First-principles data

1. In$_{2}$Mg$_{2}$Se$_{5}$ (P-3m1, No. 164): AMSET without the carriers' screening of phonons (r2SCAN's bands fitted to HSE06's, with spin-orbit coupling) μ$_{e}$ (AMSET, 600 K) 77 cm² V⁻¹ s⁻¹, n-type PF_max at 600 K calculated with AMSET 2.6 μW/(cm K²), n-type Seebeck coefficient S (10¹⁹ cm⁻³, 600 K, AMSET) -161 uV/K, maximum figure of merit zT under electron doping at 600 K using an assumed lattice thermal conductivity 0.14, μ$_{e}$ (AMSET, 600 K, second-best axis) 82 cm² V⁻¹ s⁻¹, Fröhlich scattering rate for electrons in the pristine material at 600 K 130.1 per ps
2. S$_{4}$Sn$_{3}$ (C2/m, No. 12): AMSET without the carriers' screening of phonons (r2SCAN's bands fitted to HSE06's, with spin-orbit coupling) μ$_{e}$ (AMSET, 600 K) 85 cm² V⁻¹ s⁻¹, n-type PF_max at 600 K calculated with AMSET 6.8 μW/(cm K²), n-type Seebeck coefficient S (10¹⁹ cm⁻³, 600 K, AMSET) -224 uV/K, maximum figure of merit zT under electron doping at 600 K using an assumed lattice thermal conductivity 0.31, μ$_{e}$ (AMSET, 600 K, second-best axis) 51 cm² V⁻¹ s⁻¹, Fröhlich scattering rate for electrons in the pristine material at 600 K 86.7 per ps
3. BaIn2Te2S2 (Cccm): AMSET without the carriers' screening of phonons (r2SCAN's bands fitted to HSE06's, with spin-orbit coupling) μ$_{e}$ (AMSET, 600 K) 8 cm² V⁻¹ s⁻¹, n-type PF_max at 600 K calculated with AMSET 6.4 μW/(cm K²), n-type Seebeck coefficient S (10¹⁹ cm⁻³, 600 K, AMSET) -403 uV/K, maximum figure of merit zT under electron doping at 600 K using an assumed lattice thermal conductivity 0.29, μ$_{e}$ (AMSET, 600 K, second-best axis) 9 cm² V⁻¹ s⁻¹, Fröhlich scattering rate for electrons in the pristine material at 600 K 326.1 per ps
4. Hf$_{2}$N$_{4}$Zr (C2/m, No. 12), temperature: 600, bands: hse06, carriers: electrons, doping: 19: AMSET without the carriers' screening of phonons (r2SCAN's bands fitted to HSE06's, with spin-orbit coupling) μ$_{e}$ (AMSET, 600 K) 21 cm² V⁻¹ s⁻¹, μ$_{e}$ (AMSET, 600 K, second-best axis) 14 cm² V⁻¹ s⁻¹, POP share of the total electron scattering rate at 600 K (pure crystal) 93 %, Fröhlich scattering rate for electrons in the pristine material at 600 K 118.3 per ps, AMSET-calculated mobility at 600 K for an electron concentration of 10¹⁹ cm⁻³ 19 cm² V⁻¹ s⁻¹, σ (AMSET, n$_{e}$ = 10¹⁹ cm⁻³, T = 600 K) 31 S/cm
5. InSb3Se6 (R3m): AMSET without the carriers' screening of phonons (r2SCAN's bands fitted to HSE06's, with spin-orbit coupling) μ$_{e}$ (AMSET, 600 K) 103 cm² V⁻¹ s⁻¹, n-type PF_max at 600 K calculated with AMSET 12.0 μW/(cm K²), n-type Seebeck coefficient S (10¹⁹ cm⁻³, 600 K, AMSET) -194 uV/K, maximum figure of merit zT under electron doping at 600 K using an assumed lattice thermal conductivity 0.31, μ$_{e}$ (AMSET, 600 K, second-best axis) 127 cm² V⁻¹ s⁻¹, Fröhlich scattering rate for electrons in the pristine material at 600 K 71.7 per ps
6. InTe (P6$_{3}$/mmc, No. 194): AMSET without the carriers' screening of phonons (r2SCAN's bands fitted to HSE06's, with spin-orbit coupling) μ$_{e}$ (AMSET, 600 K) 100 cm² V⁻¹ s⁻¹, n-type PF_max at 600 K calculated with AMSET 24.0 μW/(cm K²), n-type Seebeck coefficient S (10¹⁹ cm⁻³, 600 K, AMSET) -330 uV/K, maximum figure of merit zT under electron doping at 600 K using an assumed lattice thermal conductivity 0.88, μ$_{e}$ (AMSET, 600 K, second-best axis) 92 cm² V⁻¹ s⁻¹, Fröhlich scattering rate for electrons in the pristine material at 600 K 56.7 per ps
7. MgS$_{3}$Zn$_{2}$ (Cmc2$_{1}$, No. 36): AMSET without the carriers' screening of phonons (r2SCAN's bands fitted to HSE06's, with spin-orbit coupling) μ$_{e}$ (AMSET, 600 K) 60 cm² V⁻¹ s⁻¹, n-type PF_max at 600 K calculated with AMSET 3.2 μW/(cm K²), n-type Seebeck coefficient S (10¹⁹ cm⁻³, 600 K, AMSET) -201 uV/K, maximum figure of merit zT under electron doping at 600 K using an assumed lattice thermal conductivity 0.17, μ$_{e}$ (AMSET, 600 K, second-best axis) 61 cm² V⁻¹ s⁻¹, Fröhlich scattering rate for electrons in the pristine material at 600 K 114.6 per ps
8. arsenopyrite-type AsFeTe: AMSET without the carriers' screening of phonons (r2SCAN's bands fitted to HSE06's, with spin-orbit coupling) μ$_{e}$ (AMSET, 600 K) 15 cm² V⁻¹ s⁻¹, n-type PF_max at 600 K calculated with AMSET 79.7 μW/(cm K²), n-type Seebeck coefficient S (10¹⁹ cm⁻³, 600 K, AMSET) -590 uV/K, maximum figure of merit zT under electron doping at 600 K using an assumed lattice thermal conductivity 2.03, μ$_{e}$ (AMSET, 600 K, second-best axis) 14 cm² V⁻¹ s⁻¹, Fröhlich scattering rate for electrons in the pristine material at 600 K 62.4 per ps
9. BiS$_{2}$Tl (R-3m, No. 166): AMSET without the carriers' screening of phonons (r2SCAN's bands fitted to HSE06's, with spin-orbit coupling) μ$_{e}$ (AMSET, 600 K) 66 cm² V⁻¹ s⁻¹, n-type PF_max at 600 K calculated with AMSET 8.6 μW/(cm K²), n-type Seebeck coefficient S (10¹⁹ cm⁻³, 600 K, AMSET) -190 uV/K, maximum figure of merit zT under electron doping at 600 K using an assumed lattice thermal conductivity 0.24, μ$_{e}$ (AMSET, 600 K, second-best axis) 80 cm² V⁻¹ s⁻¹, Fröhlich scattering rate for electrons in the pristine material at 600 K 134.8 per ps
10. BiGa$_{2}$S$_{4}$ (P4/nnc, No. 126), temperature: 600, bands: hse06, carriers: electrons, doping: 19: AMSET without the carriers' screening of phonons (r2SCAN's bands fitted to HSE06's, without spin-orbit coupling) μ$_{e}$ (AMSET, 600 K) 1 cm² V⁻¹ s⁻¹, μ$_{e}$ (AMSET, 600 K, second-best axis) 1 cm² V⁻¹ s⁻¹, POP share of the total electron scattering rate at 600 K (pure crystal) 92 %, Fröhlich scattering rate for electrons in the pristine material at 600 K 478.0 per ps, AMSET-calculated mobility at 600 K for an electron concentration of 10¹⁹ cm⁻³ 1 cm² V⁻¹ s⁻¹, σ (AMSET, n$_{e}$ = 10¹⁹ cm⁻³, T = 600 K) 1 S/cm
11. Ag2SiS3 (P21/c): AMSET without the carriers' screening of phonons (r2SCAN's bands fitted to HSE06's, with spin-orbit coupling) μ$_{e}$ (AMSET, 600 K) 29 cm² V⁻¹ s⁻¹, n-type PF_max at 600 K calculated with AMSET 2.8 μW/(cm K²), n-type Seebeck coefficient S (10¹⁹ cm⁻³, 600 K, AMSET) -231 uV/K, maximum figure of merit zT under electron doping at 600 K using an assumed lattice thermal conductivity 0.15, μ$_{e}$ (AMSET, 600 K, second-best axis) 29 cm² V⁻¹ s⁻¹, Fröhlich scattering rate for electrons in the pristine material at 600 K 197.7 per ps
12. GaInO$_{4}$Zn (R3m, No. 160): AMSET without the carriers' screening of phonons (r2SCAN's bands fitted to HSE06's, with spin-orbit coupling) μ$_{e}$ (AMSET, 600 K) 47 cm² V⁻¹ s⁻¹, n-type PF_max at 600 K calculated with AMSET 2.2 μW/(cm K²), n-type Seebeck coefficient S (10¹⁹ cm⁻³, 600 K, AMSET) -188 uV/K, maximum figure of merit zT under electron doping at 600 K using an assumed lattice thermal conductivity 0.11, μ$_{e}$ (AMSET, 600 K, second-best axis) 48 cm² V⁻¹ s⁻¹, Fröhlich scattering rate for electrons in the pristine material at 600 K 139.3 per ps
13. Ag$_{2}$GeSe$_{4}$Sr (I222, No. 23): AMSET without the carriers' screening of phonons (r2SCAN's bands fitted to HSE06's, with spin-orbit coupling) μ$_{e}$ (AMSET, 600 K) 46 cm² V⁻¹ s⁻¹, n-type PF_max at 600 K calculated with AMSET 4.4 μW/(cm K²), n-type Seebeck coefficient S (10¹⁹ cm⁻³, 600 K, AMSET) -216 uV/K, maximum figure of merit zT under electron doping at 600 K using an assumed lattice thermal conductivity 0.19, μ$_{e}$ (AMSET, 600 K, second-best axis) 47 cm² V⁻¹ s⁻¹, Fröhlich scattering rate for electrons in the pristine material at 600 K 163.3 per ps
14. CuAlTe2 (I-42d): AMSET without the carriers' screening of phonons (r2SCAN's bands fitted to HSE06's, with spin-orbit coupling) μ$_{e}$ (AMSET, 600 K) 79 cm² V⁻¹ s⁻¹, n-type PF_max at 600 K calculated with AMSET 58.8 μW/(cm K²), n-type Seebeck coefficient S (10¹⁹ cm⁻³, 600 K, AMSET) -447 uV/K, maximum figure of merit zT under electron doping at 600 K using an assumed lattice thermal conductivity 1.49, μ$_{e}$ (AMSET, 600 K, second-best axis) 73 cm² V⁻¹ s⁻¹, Fröhlich scattering rate for electrons in the pristine material at 600 K 40.6 per ps
15. ordered Mg$_{0.2}$Hg$_{0.4}$Cd$_{0.4}$Te (I-4m2, No. 119): AMSET without the carriers' screening of phonons (r2SCAN's bands fitted to HSE06's, with spin-orbit coupling) μ$_{e}$ (AMSET, 600 K) 252 cm² V⁻¹ s⁻¹, n-type PF_max at 600 K calculated with AMSET 3.7 μW/(cm K²), n-type Seebeck coefficient S (10¹⁹ cm⁻³, 600 K, AMSET) -113 uV/K, maximum figure of merit zT under electron doping at 600 K using an assumed lattice thermal conductivity 0.19, μ$_{e}$ (AMSET, 600 K, second-best axis) 269 cm² V⁻¹ s⁻¹, Fröhlich scattering rate for electrons in the pristine material at 600 K 64.8 per ps
16. As$_{3}$LaZn$_{3}$ (Pnma, No. 62): AMSET without the carriers' screening of phonons (r2SCAN's bands fitted to HSE06's, with spin-orbit coupling) μ$_{e}$ (AMSET, 600 K) 61 cm² V⁻¹ s⁻¹, n-type PF_max at 600 K calculated with AMSET 12.3 μW/(cm K²), n-type Seebeck coefficient S (10¹⁹ cm⁻³, 600 K, AMSET) -291 uV/K, maximum figure of merit zT under electron doping at 600 K using an assumed lattice thermal conductivity 0.52, μ$_{e}$ (AMSET, 600 K, second-best axis) 73 cm² V⁻¹ s⁻¹, Fröhlich scattering rate for electrons in the pristine material at 600 K 88.9 per ps